crystal	space group	system	method	remark	result
CaF2-type NiSi₂	-	Cr-on-Ni substitution (Cr_Ni), 1-in-16 replacement	rMS-RPBEl	doubtful	D(E) averaged from about 0.4 eV below to about 0.4 eV above E_F 0.288 states/eV per atom
Ba₂Mg₃Al	R3̄m, rhombohedral	neutral Mg interstitial (Mgᵢ), supercell size: 24 atoms	HSE03	-	D(E) averaged from about 0.4 eV below to about 0.4 eV above E_F 0.618 states/eV per atom
ZrRh5Si	P4/mmm	Pd substituting for Rh (11-fold site), 1 in 20	hybrid DFT (HSE06)	-	D(E) averaged from about 0.4 eV below to about 0.4 eV above E_F 0.535 states/eV per atom
Sn₄Sb₃Te	Cmmm, orthorhombic	-	hybrid DFT (HSE06)	-	D(E) averaged from about 0.4 eV below to about 0.4 eV above E_F 0.411 states/eV per atom
LaYNi₄Ga₂	P6̄m2, hexagonal	Co-on-Ni substitution (Co_Ni) (next to 3 Ga, 1 La, 3 Ni and 3 Y), 1-in-16 replacement	DFT (LDA)	-	D(E) averaged from about 0.4 eV below to about 0.4 eV above E_F 0.684 states/eV per atom
Sc₃HfPt₁₂	P4/mmm, tetragonal	neutral Pt-on-Sc antisite (Pt_Sc) (site 2 of 2), supercell size: 32 atoms	DFT (r2SCAN)	-	D(E) averaged from about 0.4 eV below to about 0.4 eV above E_F 0.669 states/eV per atom
LaYPd₂	P4/mmm, tetragonal	Pt-on-Pd substitution (Pt_Pd), 1-in-16 replacement	HSE12	-	D(E) averaged from about 0.4 eV below to about 0.4 eV above E_F 0.576 states/eV per atom
YSc₃C₂S₂	P3m1, trigonal	-	DFT (PBEsol)	-	D(E) averaged from about 0.4 eV below to about 0.4 eV above E_F 0.119 states/eV per atom
La₅Ru₂Au	Fmmm, orthorhombic	neutral Au-on-Ru antisite (Au_Ru), supercell size: 32 atoms	HSE03	-	D(E) averaged from about 0.4 eV below to about 0.4 eV above E_F 0.853 states/eV per atom
Ta₃W₂Mo₄	P3̄m1, trigonal	neutral W vacancy (V_W), supercell size: 36 atoms	DFT (PBEsol)	-	D(E) averaged from about 0.4 eV below to about 0.4 eV above E_F 0.644 states/eV per atom
Y6Co2Zn	Immm	-	AM05	-	D(E) averaged from about 0.4 eV below to about 0.4 eV above E_F 1.052 states/eV per atom
Ca₂La₂Ag₈Si₇Ge	Imma, orthorhombic	far configuration	HISS	-	D(E) averaged from about 0.4 eV below to about 0.4 eV above E_F 0.219 states/eV per atom
U₂OsAl₃	P6₃/mmc, hexagonal	-	DFT (r2SCAN)	-	D(E) averaged from about 0.4 eV below to about 0.4 eV above E_F 0.767 states/eV per atom; spin polarization near E_F 57.22 %; largest local spin magnetic moment μ_spin 2.560 μ_B
Mg₃Pt₁₂Ag	P4/mmm, tetragonal	-	optB88-vdW	-	D(E) averaged from about 0.4 eV below to about 0.4 eV above E_F 0.773 states/eV per atom
VMo2	I4/mmm	neutral Mo vacancy, 27-atom cell	DFT (r2SCAN)	-	D(E) averaged from about 0.4 eV below to about 0.4 eV above E_F 0.716 states/eV per atom
Re₄Al₁₁	P1̄, triclinic	-	DFT (PBEsol)	-	D(E) averaged from about 0.4 eV below to about 0.4 eV above E_F 0.223 states/eV per atom
HfPd3Te7Se	P3m1	P substituting for Te (site 2 of 7), 1 in 21	HISS	-	D(E) averaged from about 0.4 eV below to about 0.4 eV above E_F 0.324 states/eV per atom
YScNb₂Ge₂	P4mm, tetragonal	-	SCAN	-	D(E) averaged from about 0.4 eV below to about 0.4 eV above E_F 0.750 states/eV per atom
MnSn2SbO8	Cmmm	neutral Sn vacancy, 24-atom cell	SCAN	-	D(E) averaged from about 0.4 eV below to about 0.4 eV above E_F 0.332 states/eV per atom; spin polarization near E_F 50.92 %; total magnetization of the cell 4.019 μ_B; largest local spin magnetic moment μ_spin 2.704 μ_B
HfTaS₂TeSe	-	2D sheet	WC	-	D(E) averaged from about 0.4 eV below to about 0.4 eV above E_F 0.401 states/eV per atom
Sc₆SbAs₃S₂	P1̄, triclinic	neutral N in an interstitial position (Nᵢ), supercell size: 36 atoms	HISS	-	D(E) averaged from about 0.4 eV below to about 0.4 eV above E_F 0.233 states/eV per atom
Sb₃Te₄	Cmmm, orthorhombic	-	WC	-	D(E) averaged from about 0.4 eV below to about 0.4 eV above E_F 0.387 states/eV per atom
TiW7O16	P1	-	DFT (PBEsol)	-	D(E) averaged from about 0.4 eV below to about 0.4 eV above E_F 0.318 states/eV per atom
Ba₄Ni	Fdd2, orthorhombic	neutral Ba vacancy (V_Ba) (13-fold site), supercell size: 30 atoms	r²SCAN+rVV10	-	D(E) averaged from about 0.4 eV below to about 0.4 eV above E_F 0.967 states/eV per atom